With DFT-HSE06, we obtain for TlInSe$_2$ in R$\bar{3}$m a calculated band gap of 0.4 eV. Experiment gives TlInSe2 (I4/mcm) a band gap of 1.21 eV (single crystal, indirect).
Calculations on Ag$_2$HgGeTe$_4$ in I$\bar{4}$ with DFT-HSE06 yield a calculated band gap of 0.6 eV.
Calculations on Rb2WO4 in C2/m with DFT-HSE06 yield a calculated band gap of 6.2 eV.
Calculations on Ti$_8$AlC$_4$ in P6$_3$/mmc with DFT-r2SCAN yield a calculated band gap of 0.0 eV.
Calculations on antifluorite K$_2$S with DFT-HSE06 yield a calculated band gap of 3.4 eV.
With DFT-r2SCAN, we obtain for Mn2FeB2 in Cmmm a calculated band gap of 0.0 eV.
Calculations on beta-Ge$_3$N$_4$ in P6$_3$/m with DFT-r2SCAN yield a calculated band gap of 2.7 eV.
With DFT-HSE06, we obtain for MgHgPb2As4 in I-4 a calculated band gap of 0.0 eV.
Calculations on SrBrCl in Pnma with DFT-HSE06 yield a calculated band gap of 6.1 eV.
Calculations on diamond-cubic Ge with DFT-HSE06 yield a calculated band gap of 0.8 eV.
Calculations on CuPdS$_2$ in Pmna with DFT-HSE06 yield a calculated band gap of 0.0 eV.
Calculations on ZnC$_2$O$_4$ in P2$_1$/c with DFT-HSE06 yield a calculated band gap of 5.1 eV.
With DFT-HSE06, we obtain for B3 BeS a calculated band gap of 4.1 eV. Experimentally, it has a band gap of 5.5 eV.
Calculations on Ca8Bi4H2O in I4/mmm with HSE06 with spin-orbit coupling yield a calculated band gap of 0.8 eV.
With DD-RSH-CAM, we obtain for tetragonal KN$_3$ a calculated band gap of 7.9 eV.
With DFT-HSE06, we obtain for Ca$_5$Bi$_2$Te$_2$S$_6$ in P$\bar{3}$m1 a calculated band gap of 2.0 eV.